DFT results

Q: What does PET-MAD-S 1.6 (machine-learned potential) give for SnMg2GeN4 [#82]?
A: The frequency of the lowest Γ-point optical mode (negative values denote imaginary frequencies) is 208.6 cm^-1.

Task: estimate the PET-MAD-S 1.6 (machine-learned potential) result for Pd5NiHf3Mg3 [#35] (at 8 gigapascals).
Answer: frequency of the lowest Γ-point optical mode (negative values denote imaginary frequencies) 41.07 cm^-1

Q: What does PET-OMat-S (machine-learned potential) give for Gd3MoO6 [R-3]?
A: The frequency of the lowest Γ-point optical mode (negative values denote imaginary frequencies) is 85.86 cm^-1.

Q: What does PBEsol give for PbSnAu2Ag2O4 [#5] (+0.5% biaxial strain parallel to (001))?
A: The frequency of the lowest Γ-point optical mode (negative values denote imaginary frequencies) is 26.24 cm^-1.